Computed values

PtSi (platinum monosilicide) (P63mc); MS2 (remark: doubtful); density of states within about 0.2 eV of the Fermi level: 0.321 states/eV per atom; mean Fermi velocity: 9.535 10⁵ m/s
B2 LaMg, biaxial ε_∥ = -0.5%, (110) plane; GGA-PBEsol; density of states within about 0.2 eV of the Fermi level: 1.033 states/eV per atom; mean Fermi velocity: 3.516 10⁵ m/s; energy relative to the unstrained cell: 0.322 meV/atom; mean in-plane stress, positive in tension: -0.416 GPa
intermetallic Fe2Co3Ni3 (Pmmm), +4.5% biaxial strain in (001), no Poisson relaxation; GGA-PBEsol; density of states within about 0.2 eV of the Fermi level: 0.906 states/eV per atom; spin polarisation near the Fermi level: -65.39 %; largest spin moment on one atom: 2.735 μB; mean in-plane stress, positive in tension: 17.45 GPa
HfSnS2Se2, two-dimensional structure, isotropic in-plane strain of -1.5%; GGA-PBEsol; density of states within about 0.2 eV of the Fermi level: 0.180 states/eV per atom